{"formula": "gas-phase reaction TiHCl3 → TiCl3 + H", "xc": "a collision-limit estimate on CCSD(T)//PBE0-D3(BJ)", "remark": "not checked against measurements", "log10 of an upper bound on the high-pressure rate constant in s⁻¹ (200 °C)": -7.9, "log10 of an upper bound on the high-pressure rate constant in s⁻¹ (300 °C)": -3.7, "log10 of an upper bound on the high-pressure rate constant in s⁻¹ (400 °C)": -0.7}
{"formula": "gas-phase reaction TaCl(NH2)4 → Ta(NH2)4 + Cl", "xc": "a collision-limit estimate on ωB97M-V//PBE0-D3(BJ)", "remark": "not checked against measurements", "log10 of an upper bound on the high-pressure rate constant in s⁻¹ (200 °C)": -30.0, "log10 of an upper bound on the high-pressure rate constant in s⁻¹ (300 °C)": -21.8, "log10 of an upper bound on the high-pressure rate constant in s⁻¹ (400 °C)": -16.1}
{"formula": "gas-phase reaction [MgH2]2 → 2 MgH2", "xc": "a collision-limit estimate on PBE0-D3(BJ)", "remark": "not checked against measurements", "log10 of an upper bound on the high-pressure rate constant in s⁻¹ (200 °C)": 1.1, "log10 of an upper bound on the high-pressure rate constant in s⁻¹ (300 °C)": 3.7, "log10 of an upper bound on the high-pressure rate constant in s⁻¹ (400 °C)": 5.4}
{"formula": "gas-phase reaction Ca(nacnac)2 → Ca(nacnac) + nacnac", "case": "nacnac: N,N'-dimethyl-2,4-pentanediiminato", "xc": "a collision-limit estimate on PBE0-D3(BJ)", "remark": "not checked against measurements", "log10 of an upper bound on the high-pressure rate constant in s⁻¹ (200 °C)": -24.6, "log10 of an upper bound on the high-pressure rate constant in s⁻¹ (300 °C)": -16.7, "log10 of an upper bound on the high-pressure rate constant in s⁻¹ (400 °C)": -11.1}
{"formula": "the gas-phase reaction GeH3(SiMe3) → GeH3 + SiMe3", "xc": "a collision-limit estimate on r²SCAN-D4//PBE0-D3(BJ)", "remark": "not checked against measurements", "log10 of an upper bound on the high-pressure rate constant in s⁻¹ (200 °C)": -14.2, "log10 of an upper bound on the high-pressure rate constant in s⁻¹ (300 °C)": -8.6, "log10 of an upper bound on the high-pressure rate constant in s⁻¹ (400 °C)": -4.6}
{"formula": "gas-phase reaction SnH2(OMe2) → SnH2 + Me2O", "xc": "a collision-limit estimate on ωB97M-V//PBE0-D3(BJ)", "remark": "not checked against measurements", "log10 of an upper bound on the high-pressure rate constant in s⁻¹ (200 °C)": 9.5, "log10 of an upper bound on the high-pressure rate constant in s⁻¹ (300 °C)": 10.7, "log10 of an upper bound on the high-pressure rate constant in s⁻¹ (400 °C)": 11.6}
{"formula": "the gas-phase reaction Ni(CO)2 → Ni(CO) + CO", "xc": "a collision-limit estimate on CCSD(T)//PBE0-D3(BJ)", "remark": "not checked against measurements; a large T1 diagnostic", "log10 of an upper bound on the high-pressure rate constant in s⁻¹ (200 °C)": -2.6, "log10 of an upper bound on the high-pressure rate constant in s⁻¹ (300 °C)": 0.8, "log10 of an upper bound on the high-pressure rate constant in s⁻¹ (400 °C)": 3.1}
{"formula": "gas-phase reaction InBr2 → InBr + Br", "xc": "a collision-limit estimate on PBE0-D3(BJ)", "remark": "not checked against measurements", "log10 of an upper bound on the high-pressure rate constant in s⁻¹ (200 °C)": -1.5, "log10 of an upper bound on the high-pressure rate constant in s⁻¹ (300 °C)": 1.4, "log10 of an upper bound on the high-pressure rate constant in s⁻¹ (400 °C)": 3.4}
{"formula": "gas-phase reaction IrCp(CO)2 → IrCp(CO) + CO", "xc": "a collision-limit estimate on ωB97M-V//PBE0-D3(BJ)", "remark": "not checked against measurements; a ground state's spin is unsure", "log10 of an upper bound on the high-pressure rate constant in s⁻¹ (200 °C)": -11.3, "log10 of an upper bound on the high-pressure rate constant in s⁻¹ (300 °C)": -6.1, "log10 of an upper bound on the high-pressure rate constant in s⁻¹ (400 °C)": -2.4}
{"formula": "gas-phase reaction GeHEt3 → GeHEt2 + Et", "xc": "a collision-limit estimate on r²SCAN-D4//PBE0-D3(BJ)", "remark": "not checked against measurements", "log10 of an upper bound on the high-pressure rate constant in s⁻¹ (200 °C)": -11.2, "log10 of an upper bound on the high-pressure rate constant in s⁻¹ (300 °C)": -5.6, "log10 of an upper bound on the high-pressure rate constant in s⁻¹ (400 °C)": -1.7}
{"formula": "gas-phase reaction WCl5(NMe3) → WCl5 + NMe3", "xc": "a collision-limit estimate on r²SCAN-D4//PBE0-D3(BJ)", "remark": "not checked against measurements; spin-orbit coupling is treated only roughly", "log10 of an upper bound on the high-pressure rate constant in s⁻¹ (200 °C)": 8.7, "log10 of an upper bound on the high-pressure rate constant in s⁻¹ (300 °C)": 10.3, "log10 of an upper bound on the high-pressure rate constant in s⁻¹ (400 °C)": 11.5}
{"formula": "gas-phase reaction NbF5(NCMe) → NbF5 + MeCN", "case": "NCMe: acetonitrile", "xc": "a collision-limit estimate on ωB97M-V//PBE0-D3(BJ)", "remark": "not checked against measurements", "log10 of an upper bound on the high-pressure rate constant in s⁻¹ (200 °C)": 8.7, "log10 of an upper bound on the high-pressure rate constant in s⁻¹ (300 °C)": 10.2, "log10 of an upper bound on the high-pressure rate constant in s⁻¹ (400 °C)": 11.3}
{"formula": "gas-phase reaction IrCp(CO)(py) → IrCp(CO) + pyridine", "case": "py: pyridine", "xc": "a collision-limit estimate on ωB97M-V//PBE0-D3(BJ)", "remark": "not checked against measurements; a ground state's spin is unsure", "log10 of an upper bound on the high-pressure rate constant in s⁻¹ (200 °C)": 1.1, "log10 of an upper bound on the high-pressure rate constant in s⁻¹ (300 °C)": 4.3, "log10 of an upper bound on the high-pressure rate constant in s⁻¹ (400 °C)": 6.5}
{"formula": "the gas-phase reaction NbHCl4 → NbCl4 + H", "xc": "a collision-limit estimate on r²SCAN-D4//PBE0-D3(BJ)", "remark": "not checked against measurements", "log10 of an upper bound on the high-pressure rate constant in s⁻¹ (200 °C)": -5.1, "log10 of an upper bound on the high-pressure rate constant in s⁻¹ (300 °C)": -1.3, "log10 of an upper bound on the high-pressure rate constant in s⁻¹ (400 °C)": 1.3}
{"formula": "gas-phase reaction Ir(thd)3 → Ir(thd)2 + thd", "case": "thd: 2,2,6,6-tetramethyl-3,5-heptanedionato", "xc": "a collision-limit estimate on ωB97M(2)//PBE0-D3(BJ)", "remark": "not checked against measurements", "log10 of an upper bound on the high-pressure rate constant in s⁻¹ (200 °C)": -16.3, "log10 of an upper bound on the high-pressure rate constant in s⁻¹ (300 °C)": -9.4, "log10 of an upper bound on the high-pressure rate constant in s⁻¹ (400 °C)": -4.6}
{"formula": "gas-phase reaction GaBr3(OH2) → GaBr3 + H2O", "xc": "a collision-limit estimate on ωB97M(2)//PBE0-D3(BJ)", "remark": "not checked against measurements", "log10 of an upper bound on the high-pressure rate constant in s⁻¹ (200 °C)": 8.7, "log10 of an upper bound on the high-pressure rate constant in s⁻¹ (300 °C)": 10.0, "log10 of an upper bound on the high-pressure rate constant in s⁻¹ (400 °C)": 10.9}
{"formula": "gas-phase reaction MgCpBr → MgCp + Br", "xc": "a collision-limit estimate on ωB97M(2)//PBE0-D3(BJ)", "remark": "not checked against measurements", "log10 of an upper bound on the high-pressure rate constant in s⁻¹ (200 °C)": -28.4, "log10 of an upper bound on the high-pressure rate constant in s⁻¹ (300 °C)": -20.5, "log10 of an upper bound on the high-pressure rate constant in s⁻¹ (400 °C)": -15.0}
{"formula": "the gas-phase reaction [GaCl2(OtBu)]2 → 2 GaCl2(OtBu)", "xc": "a collision-limit estimate on ωB97M-V//PBE0-D3(BJ)", "remark": "not checked against measurements", "log10 of an upper bound on the high-pressure rate constant in s⁻¹ (200 °C)": -6.6, "log10 of an upper bound on the high-pressure rate constant in s⁻¹ (300 °C)": -1.8, "log10 of an upper bound on the high-pressure rate constant in s⁻¹ (400 °C)": 1.6}
{"formula": "gas-phase reaction LaCl3(OH2) → LaCl3 + H2O", "xc": "a collision-limit estimate on ωB97M(2)//PBE0-D3(BJ)", "remark": "not checked against measurements", "log10 of an upper bound on the high-pressure rate constant in s⁻¹ (200 °C)": 6.0, "log10 of an upper bound on the high-pressure rate constant in s⁻¹ (300 °C)": 7.9, "log10 of an upper bound on the high-pressure rate constant in s⁻¹ (400 °C)": 9.2}
{"formula": "the gas-phase reaction InH3(C2H4) → InH3 + C2H4", "xc": "a collision-limit estimate on ωB97M-V//PBE0-D3(BJ)", "remark": "not checked against measurements", "log10 of an upper bound on the high-pressure rate constant in s⁻¹ (200 °C)": 12.1, "log10 of an upper bound on the high-pressure rate constant in s⁻¹ (300 °C)": 12.6, "log10 of an upper bound on the high-pressure rate constant in s⁻¹ (400 °C)": 13.0}
{"formula": "gas-phase reaction NiMe2(cod) → NiMe(cod) + Me", "case": "cod: 1,5-cyclooctadiene", "xc": "a collision-limit estimate on ωB97M-V//PBE0-D3(BJ)", "remark": "not checked against measurements; unsure, as CCSD(T) disagrees", "log10 of an upper bound on the high-pressure rate constant in s⁻¹ (200 °C)": 0.5, "log10 of an upper bound on the high-pressure rate constant in s⁻¹ (300 °C)": 3.8, "log10 of an upper bound on the high-pressure rate constant in s⁻¹ (400 °C)": 6.0}
{"formula": "gas-phase reaction CaF2 → CaF + F", "xc": "a collision-limit estimate on ωB97M-V//PBE0-D3(BJ)", "remark": "not checked against measurements", "log10 of an upper bound on the high-pressure rate constant in s⁻¹ (200 °C)": -49.0, "log10 of an upper bound on the high-pressure rate constant in s⁻¹ (300 °C)": -37.7, "log10 of an upper bound on the high-pressure rate constant in s⁻¹ (400 °C)": -29.7}
{"formula": "gas-phase reaction Co(CO)2(NO)(OH2) → Co(CO)2(NO) + H2O", "xc": "a collision-limit estimate on ωB97M(2)//PBE0-D3(BJ)", "remark": "not checked against measurements", "log10 of an upper bound on the high-pressure rate constant in s⁻¹ (200 °C)": 10.6, "log10 of an upper bound on the high-pressure rate constant in s⁻¹ (300 °C)": 11.7, "log10 of an upper bound on the high-pressure rate constant in s⁻¹ (400 °C)": 12.4}
{"formula": "gas-phase reaction [Ga(OEt)3]2 → 2 Ga(OEt)3", "xc": "a collision-limit estimate on ωB97M-V//PBE0-D3(BJ)", "remark": "not checked against measurements", "log10 of an upper bound on the high-pressure rate constant in s⁻¹ (200 °C)": -3.6, "log10 of an upper bound on the high-pressure rate constant in s⁻¹ (300 °C)": 0.5, "log10 of an upper bound on the high-pressure rate constant in s⁻¹ (400 °C)": 3.3}